DFT results

## isolated system of one neutral zinc atom and one neutral tungsten atom, lowest unrestricted SCF solution located
scalar-relativistic r2SCAN results
2M_S at R = 0.35 Å: 0.00
2M_S at R = 0.4 Å: 0.00
2M_S at R = 0.45 Å: 0.00
2M_S at R = 0.5 Å: 0.00
2M_S at R = 0.6 Å: 2
2M_S at R = 0.7 Å: 2

## C96H54 model of a-C:H at 36 at% H, one He atom, guest stationary in the most stable position of one cell, its centre 2.37 Å from the nearest atom of the empty glass, nearest guest–host pair He–H at 2.40 Å
r2SCAN+rVV10 results
remark: the glass is a bond-switching model
net atomic charge on He (Bader): -0.02 e
Δr_max of the host atoms: 0.03 angstrom
strain energy stored in the glass: 0.00 eV

## Ag, substitutional iridium impurity (Ir_{Ag})
GGA-PBEsol results
remark: this method missed its lab check
relaxation volume: -3.6 Å³
formation energy sensitivity to equibiaxial tensile strain in the (111) plane, ∂E_form/∂ε: 30 meV/%
strain derivative of the defect formation energy under uniaxial tension along [100]: 4 meV/%

## CH3CH2I* dissociation to C2H5* + I* at the (0001) surface of ruthenium
r2SCAN+rVV10//rev-vdW-DF2 results
remark: the same calculation in rev-vdW-DF2 missed its lab check; further bonds break past the saddle
Ea from the adsorbed reactant: 0.13 eV
Ea,app (from the gas-phase reactant): -1.51 eV

## HCHO* dissociation to HCO* + H* at the (211) surface of rhodium
rev-vdW-DF2 results
remark: this method missed its lab check
Ea from the adsorbed reactant: 0.19 eV
Ea,app (from the gas-phase reactant): -1.25 eV

## Co in bcc W (at the Σ7 (321)[-111] STGB), substituted for W, areal solute concentration 2.66 atoms/nm²
LDA + Landauer transport results
remark: the same calculation in r2SCAN missed its lab check on pure metals' clean boundaries; the functionals differ widely on the added resistance; what a magnetic solute adds depends strongly on the functional; the functionals differ on the solute's moment; may not be converged; its magnetic state is unsure
solute contribution to the specific grain boundary resistance: 0.22 fΩ m²
AR: 1.28 fΩ m²
average reflection probability R: 54.9 %
Landauer G/A: 0.4283 ×10¹⁵ S/m²

## NiAl (Pm-3m), free-standing 3.04 nm thick (110) film, 15 atomic layers thick, top surface covered by an ordered nitrogen overlayer at 8.6 atoms nm⁻²
PBEsol on rescaled r2SCAN geometries results
remark: this method missed its lab check on elements' work functions
work function Φ averaged over both faces: 5.34 eV

## gas-phase dissociative ionization e⁻ + GaMe(NHMe) → Ga(NHMe) + CH3⁺ + 2 e⁻
PBE0-D3(BJ)//ωB97X-D3(BJ) results
remark: not checked against measurements
thermodynamic energy threshold E_thr at 0 K: 11.17 eV

## SiO2 on (001) silicon (model 2), Si atom (bonded to 3 Si at 2.35 to 2.39 Å; 0.0 Å from the defect's centre; 0.9 Å into the Si from the interface) at a Si dangling bond (backed by three Si, a centre of the Pb family) (charge -1; 0.9 Å into the Si from the interface) in a stack
PBEsol ΔSCF on HSE06 geometries results
remark: atoms' shifts narrowly missed their lab check; one small model of the interface; the frozen core made Si's shifts 12% too large in test molecules
change in the same atom's Si 2p binding energy on introducing the defect: -1.35 eV
Si 2p initial-state shift referenced to the same atom without the defect: -1.01 eV
Si 2p ΔBE, final-state part (with defect minus without, same atom): -0.34 eV

## the gas-phase ion-pair formation e⁻ + Ru(dmae)2 → Ru(dmae)⁺ + dmae⁻ + e⁻, dmae: 2-dimethylaminoethoxo
B2GP-PLYP-D3(BJ)//ωB97X-D3(BJ) results
remark: not checked against measurements; a ground state's spin is unsure
thermodynamic energy threshold E_thr at 0 K: 9.17 eV

## ZnO (wurtzite), Be content 4.17% of cation sites, relaxed lattice parameters and positions (zero stress), one Zn46Be2O48 SQS, no configurational averaging
GGA-PBEsol results
remark: not checked against measurements
ε⊥^S (static, E ⊥ c): 9.82
ε∥(0) for E ∥ c at fixed strain: 10.64

## gaseous TeOCl2, name: dichlorooxotellurium
ωB97M-V//ωB97X-D3(BJ) results
Te-centred 5p character of the orbital holding the additional electron in the structurally relaxed anion: 58 %
O-centred 2p character of the orbital holding the additional electron in the structurally relaxed anion: 27 %
Cl-centred 3p character of the orbital holding the additional electron in the structurally relaxed anion: 13 %
rms radius of the added electron's orbital at the anion equilibrium geometry: 1.9 angstrom